Simulation summary

Calculations on Ga2Al2B3As7 (space group R3m) (at 5 GPa) with HSE yield a calculated direct gap E$_g$,dir of 1.010 eV.
Calculations on TaSn2 (space group Fddd) with SevenNet-0 (machine-learned potential) yield an E$_{form}$ of -0.05 eV/atom.
Calculations on TiV$_4$Cr (space group F$\bar{4}$3m) with HSE yield a volume of 13.5 Å³ per atom.
Calculations on Zr4Rh4SbAs3 (space group P-43m) (-0.75% uniaxial strain along [001]) with r²SCAN (remark: doubtful) yield a CBM effective mass of 0.35 m_0.